{"compound": "W₃Mo₃RuIr", "space_group": "R3, No. 146", "system": "neutral Ru on the Ir site, 32-atom cell, from the pure elements", "method": "r2SCAN", "formation energy [eV]": 0.54}
{"compound": "SrRhGe2Si", "space_group": "I4mm", "system": "neutral Rh interstitial, 25-atom cell, from the pure elements", "method": "r2SCAN", "formation energy [eV]": 0.84}
{"compound": "Na₄TiO₄", "space_group": "P1̄, No. 2", "system": "neutral O vacancy defect (site 4 of 4), 36-atom cell, from the pure elements", "method": "HSE06", "remark": "doubtful: it includes the strain energy of another functional's geometry", "formation energy [eV]": 5.62}
{"compound": "In₃N₂P", "space_group": "Cc, No. 9", "system": "neutral O in an interstitial position, 36-atom cell, from the pure elements", "method": "LDA", "remark": "doubtful: it includes the strain energy of another functional's geometry", "formation energy [eV]": -1.49}
{"compound": "KIO3", "space_group": "R3", "system": "neutral O vacancy (site 3 of 4), 40-atom cell, from the pure elements", "method": "HSE06", "remark": "doubtful: it includes the strain energy of another functional's geometry", "formation energy [eV]": 1.63}
{"compound": "Y₃Sc₄AlN₈", "space_group": "P2, No. 3", "system": "neutral Sc on the Y site (site 3 of 3), 32-atom cell, from the pure elements", "method": "PBEsol", "formation energy [eV]": -0.61}
{"compound": "Zn₃Ga₅", "space_group": "R3̄m, No. 166", "system": "neutral Ga vacancy defect (next to 2 Ga and 4 Zn), 32-atom cell, Ga-rich", "method": "PET-MAD-S 1.6 (machine-learned potential)", "formation energy [eV]": -0.10}
{"compound": "InSeS", "space_group": "P2₁/c, No. 14", "system": "neutral Se vacancy defect, 24-atom cell, from the pure elements", "method": "AM05", "remark": "doubtful: it includes the strain energy of another functional's geometry", "formation energy [eV]": 0.97}
{"compound": "Pt₃Cu₂Al₁₀", "space_group": "I4/mmm, No. 139", "system": "neutral Al on the Pt site (site 1 of 2), 30-atom cell, from the pure elements", "method": "SevenNet-0 (machine-learned potential)", "formation energy [eV]": 3.10}
{"compound": "Zr₂Ta₂WC₅", "space_group": "Cm, No. 8", "system": "neutral Zr vacancy defect (site 1 of 2), 30-atom cell, from the pure elements", "method": "r2SCAN+rVV10", "formation energy [eV]": 5.53}
{"compound": "CaAu₁₀Cu₂", "space_group": "P1̄, No. 2", "system": "neutral Cu on the Au site (10-fold site), 26-atom cell, from the pure elements", "method": "PBEsol", "formation energy [eV]": -0.22}
{"compound": "Zr4Mo4CN7", "space_group": "Pm", "system": "neutral Mo vacancy (site 3 of 4), 32-atom cell, from the pure elements", "method": "PBEsol", "formation energy [eV]": 2.20}
{"compound": "ordered Hg₀.₄Zn₀.₆Te", "space_group": "Cm, No. 8", "system": "neutral Hg on the Te site (site 3 of 5), 30-atom cell, from the pure elements", "method": "PBEsol", "remark": "doubtful: it relaxed to a cell whose proportions differ from the given one's by over 8%", "formation energy [eV]": 2.54}
{"compound": "LaMnAl₃", "space_group": "Pm3̄m, No. 221", "system": "neutral Al on the La site, 40-atom cell, from the pure elements", "method": "LDA", "remark": "doubtful: it includes the strain energy of another functional's geometry", "formation energy [eV]": 3.51}
{"compound": "Rb₂SrCdAs₂", "space_group": "P4̄m2, No. 115", "system": "neutral Sr on the Rb site, 24-atom cell, from the pure elements", "method": "MS1", "remark": "doubtful: it includes the strain energy of another functional's geometry", "formation energy [eV]": -0.04}
{"compound": "Ti₅CuAl₄", "space_group": "P4/mmm, No. 123", "system": "neutral Cu on the Ti site (site 2 of 3), 40-atom cell, from the pure elements", "method": "r2SCAN+rVV10", "formation energy [eV]": 0.84}
{"compound": "Sc₂Te₃", "space_group": "P1̄, No. 2", "system": "neutral Te vacancy defect (5-fold site), 30-atom cell, Te-rich", "method": "r2SCAN", "formation energy [eV]": 3.83}
{"compound": "ordered In₀.₂₅Al₀.₇₅P", "space_group": "R3m, No. 160", "system": "neutral Al vacancy defect (site 1 of 3), 32-atom cell, from the pure elements", "method": "r2SCAN", "formation energy [eV]": 5.13}
{"compound": "Ag₃SeF₂", "space_group": "Immm, No. 71", "system": "neutral Se vacancy defect, 30-atom cell, from the pure elements", "method": "r2SCAN", "formation energy [eV]": 0.88}
{"compound": "ScFeAl₂", "space_group": "P4/mmm, No. 123", "system": "neutral Al vacancy defect, 32-atom cell, from the pure elements", "method": "PBEsol", "formation energy [eV]": 3.27}
{"compound": "La₅CSe₄", "space_group": "I4, No. 79", "system": "neutral H in an interstitial position, 40-atom cell, from the pure elements", "method": "HSE06", "remark": "doubtful: it includes the strain energy of another functional's geometry", "formation energy [eV]": -0.34}
{"compound": "Fe₈Ga", "space_group": "I4/mmm, No. 139", "system": "neutral Ga on the Fe site (14-fold site), 27-atom cell, Ga-rich", "method": "r2SCAN", "formation energy [eV]": -0.22}
{"compound": "Mn₂FePd₃Ni₆", "space_group": "Amm2, No. 38", "system": "neutral Mn on the Pd site (next to 2 Fe, 2 Mn, 6 Ni and 2 Pd), 24-atom cell, from the pure elements", "method": "PBEsol", "formation energy [eV]": 0.63}
{"compound": "La₂Ru₃RhGe₄", "space_group": "P4̄m2, No. 115", "system": "neutral La on the Ru site (site 1 of 3), 30-atom cell, from the pure elements", "method": "r2SCAN", "formation energy [eV]": 2.94}